DFT results

1. methyl-terminated amorphous SiO2 with residual OH (2.8 Si-CH3 and 1.4 OH per nm²), a model of SiOCH, reaction Co(CO)3(NO) → Co(CO)2(NO)* + CO, 1.45 nm² periodic slab, gas held at 10 Pa: transition-state theory on rev-vdW-DF2//r2SCAN+rVV10 (remark: this method missed its lab check on sticking probabilities; one patch of a glass that a learned potential made; the slab may have a lower form) Arrhenius activation energy of the reaction from the adsorbed state (250 °C) 1.42 eV, log10 of the rate constant of the reaction from the adsorbed state in s⁻¹ (250 °C) -0.2, log10 of the reverse rate constant in s⁻¹ (250 °C) 9.3, log10 of the reaction probability per collision (250 °C) -14.2
2. a-Si3N4 surface bearing 4.3 NH2 groups and 4.3 NH groups per nm², reaction NH2* + OctSH → C8H17S* + NH3 (OctSH = 1-octanethiol), 2.33 nm² periodic slab, gas held at 10 Pa: transition-state theory on ωB97M-V//r2SCAN+rVV10 (remark: r2SCAN+rVV10 missed its lab check on sticking probabilities; its edge-sharing tetrahedra may be unusually reactive; one patch of a glass that a learned potential made; the slab has a lower form) Arrhenius activation energy of the reaction from the adsorbed state (250 °C) 1.20 eV, log10 of the rate constant of the reaction from the adsorbed state in s⁻¹ (250 °C) 0.3, log10 of the reverse rate constant in s⁻¹ (250 °C) 0.6, log10 of the reaction probability per collision (250 °C) -9.5
3. Ru (0001), bare, reaction Hf(OtBu)4 → C16H35HfO4* + H* (by C-H scission; Hf(OtBu)4 = tetrakis(tert-butoxo)hafnium) at a full inhibitor layer of butanethiol (bound by BuSH → C4H9S* + ½ H2; 5.7 per nm²), 1.57 nm² periodic slab, gas held at 10 Pa: transition-state theory on optB88-vdW//r2SCAN+rVV10 (remark: not checked against measurements; from a constrained structure, not a true saddle; the inhibitors move aside, over an unknown barrier; with estimated vibrations) Arrhenius activation energy of the reaction from the adsorbed state (250 °C) 4.80 eV, log10 of the rate constant of the reaction from the adsorbed state in s⁻¹ (250 °C) -34.9, log10 of the reaction probability per collision (250 °C) -46.4